Calculated properties

formula, case, functional, remark, result
interstitial H in amorphous In-Ga-Zn oxide (In:Ga:Zn = 3:1:2), 168-atom sample no. 3, HISS, "a learned potential made the glass; the activation energy is too high, to judge by measurements; corrected for the glass's own relaxation", "long-range migration barrier from the lowest-energy site, charge state +1 1.52 eV"
hydrogen interstitial defect in amorphous In-Ga-Zn oxide of metal composition In:Ga:Zn = 1:3:2, 168-atom model no. 3, HISS, "a learned potential made the glass; the activation energy is too high, to judge by measurements; the highest saddle's energy is only estimated", "long-range migration barrier from the lowest-energy site, charge state +1 1.91 eV"
hydrogen interstitial defect in amorphous In-Ga-Zn oxide of metal composition In:Ga:Zn = 2:1:2, 161-atom model no. 5, HISS, "a learned potential made the glass; the activation energy is too high, to judge by measurements", "long-range migration barrier from the lowest-energy site, charge state +1 1.64 eV"
an O vacancy in amorphous In-Ga oxide (In:Ga = 1:1), 180-atom sample no. 5, DD-PBE0, a learned potential made the glass; not checked against measurements, "long-range migration barrier from the lowest-energy site, charge state +2 0.89 eV"
H interstitial in amorphous InGaZnO4 (cooling rate 3 K/ps), 168-atom model no. 7, HSE06 (relaxed in HSE06), "a learned potential made the glass; the activation energy is too high, to judge by measurements", "long-range migration barrier from the lowest-energy site, charge state +1 1.15 eV"
hydrogen interstitial defect in amorphous In-Ga-Zn oxide of metal composition In:Ga:Zn = 1:1:2, 162-atom model no. 6, DD-PBE0, "a learned potential made the glass; the activation energy is too high, to judge by measurements", "long-range migration barrier from the lowest-energy site, charge state +1 1.34 eV"
V_O in amorphous Ga-Zn-O (Ga:Zn = 2:1 at. ratio), 168-atom model no. 4, hybrid DFT (HSE06), a learned potential made the glass; not checked against measurements, "long-range migration barrier from the lowest-energy site, charge state +2 1.43 eV"
"H_i defect in amorphous Ga-Zn oxide, cation ratio Ga:Zn = 5:1", 174-atom model no. 5, hybrid DFT (HSE06), "a learned potential made the glass; the activation energy is too high, to judge by measurements", "long-range migration barrier from the lowest-energy site, charge state +1 1.16 eV"
V_O in amorphous In-Ga-O (In:Ga = 1:2 at. ratio), 180-atom model no. 3, hybrid DFT (HSE06), a learned potential made the glass; not checked against measurements, "long-range migration barrier from the lowest-energy site, charge state +2 1.15 eV"
an O vacancy in amorphous In-Ga oxide (In:Ga = 3:1), 180-atom sample no. 2, HSE06 (relaxed in HSE06), a learned potential made the glass; not checked against measurements, "long-range migration barrier from the lowest-energy site, charge state +2 1.76 eV"
hydrogen interstitial defect in amorphous In-Ga-Zn oxide of metal composition In:Ga:Zn = 1:4:1, averaged over samples, hybrid DFT (HSE06), "a learned potential made the glass; the activation energy is too high, to judge by measurements", "long-range migration barrier from the lowest-energy site, charge state +1 1.46 eV"
interstitial H in amorphous In-Ga-Zn oxide (In:Ga:Zn = 2:1:3), 162-atom sample no. 2, HSE06 (relaxed in HSE06), "a learned potential made the glass; the activation energy is too high, to judge by measurements", "long-range migration barrier from the lowest-energy site, charge state +1 1.22 eV"
hydrogen interstitial defect in amorphous In-Ga-Zn oxide of metal composition In:Ga:Zn = 5:1:3, 168-atom model no. 4, HSE06 (relaxed in HSE06), "a learned potential made the glass; the activation energy is too high, to judge by measurements", "long-range migration barrier from the lowest-energy site, charge state +1 1.45 eV"
hydrogen interstitial defect in amorphous In-Ga-Zn oxide of metal composition In:Ga:Zn = 2:3:1, 174-atom model no. 4, DFT (r2SCAN), "a learned potential made the glass; the activation energy is too high, to judge by measurements", "long-range migration barrier from the lowest-energy site, charge state +1 1.31 eV"
"H_i defect in amorphous In-Zn oxide, cation ratio In:Zn = 1:2", 156-atom model no. 6, HISS, "a learned potential made the glass; the activation energy is too high, to judge by measurements; the highest saddle's energy is only estimated", "long-range migration barrier from the lowest-energy site, charge state +1 1.40 eV"
an O vacancy in amorphous In-Zn oxide (In:Zn = 1:1), 162-atom sample no. 1, DFT (r2SCAN), a learned potential made the glass; not checked against measurements; corrected for the glass's own relaxation, "long-range migration barrier from the lowest-energy site, charge state +2 1.04 eV"
vacant O site in amorphous In–Ga–Zn oxide (In:Ga:Zn = 3:2:1), 174-atom model no. 6, hybrid DFT (HSE06), a learned potential made the glass; not checked against measurements, "long-range migration barrier from the lowest-energy site, charge state +2 1.48 eV"
hydrogen interstitial defect in amorphous In-Ga-Zn oxide of metal composition In:Ga:Zn = 5:1:6, 162-atom model no. 6, HSE06 (relaxed in HSE06), "a learned potential made the glass; the activation energy is too high, to judge by measurements", "long-range migration barrier from the lowest-energy site, charge state +1 1.23 eV"
interstitial H in amorphous In-Ga-Zn oxide (In:Ga:Zn = 1:2:1), mean over samples, HISS, "a learned potential made the glass; the activation energy is too high, to judge by measurements", "long-range migration barrier from the lowest-energy site, charge state +1 1.42 eV"
vacant O site in amorphous In–Ga–Zn oxide (In:Ga:Zn = 4:1:1), 174-atom model no. 3, DD-PBE0, a learned potential made the glass; not checked against measurements, "long-range migration barrier from the lowest-energy site, charge state +2 1.01 eV"
V_O in amorphous Ga-Zn-O (Ga:Zn = 1:1 at. ratio), averaged over samples, hybrid DFT (HSE06), a learned potential made the glass; not checked against measurements, "long-range migration barrier from the lowest-energy site, charge state +2 1.84 eV"
an O vacancy in amorphous In-Ga oxide (In:Ga = 1:5), 180-atom sample no. 4, HISS, a learned potential made the glass; not checked against measurements; corrected for the glass's own relaxation, "long-range migration barrier from the lowest-energy site, charge state +2 1.51 eV"
V_O in amorphous In-Zn-O (In:Zn = 5:1 at. ratio), 174-atom model no. 4, hybrid DFT (HSE06), a learned potential made the glass; not checked against measurements; corrected for the glass's own relaxation, "long-range migration barrier from the lowest-energy site, charge state +2 1.31 eV"
V_O defect in amorphous Ga2O3, 180-atom model no. 3, hybrid DFT (HSE06), a learned potential made the glass; not checked against measurements, "long-range migration barrier from the lowest-energy site, charge state +2 1.55 eV"